[r2SCAN+U] K3V3O8 [P-3m1]: mean atoms-in-molecules (AIM) basin volume for K = 18.2 Å³, mean atoms-in-molecules (AIM) basin volume for V = 7.6 Å³, mean atoms-in-molecules (AIM) basin volume for O = 15.7 Å³
[r2SCAN+U+rVV10] Rb3NaFe2Cl8 [C2/m]: E_hull = 54 meV atom⁻¹, crystal density = 2.76 g/cc
[DFT (r2SCAN)] CaAl2SiO6 [P21/c]: m*_DOS (electrons) = 0.46 mₑ, CB effective density of states at 300 K = 7.8e+18 cm⁻³, energy separation between the two lowest conduction bands = 1.56 eV, hole effective mass = 4.0 mₑ, hole DOS effective mass = 5.3 mₑ, effective valence band density of states (300 K) = 3.1e+20 cm⁻³
[DFT (r2SCAN)] La6AgSi2 [Immm]: average volume per atom = 31.0 Å³ per atom
[hybrid DFT (HSE06)] AuAs3 [Pmm2]: theoretical E_gap with SO coupling = 0.00 eV
[r2SCAN+rVV10] BaAgBiTe3 [P21/m]: G = 18.2 GPa, E = 46.5 GPa, Poisson ratio (ν) = 0.28, crystal density = 6.78 g/cc, bulk modulus (K) = 33.4 GPa, universal anisotropy factor AU = 1.2
[DFT (r2SCAN)] SrIrO3 [C2/c]: DOS at EF = 0.38 per eV per atom
[DFT (r2SCAN)] CaRh4Ge6 [I-42m]: R(450 nm) = 49 %, R(550 nm) = 51 %, R(633 nm) = 48 %, R(650 nm) = 48 %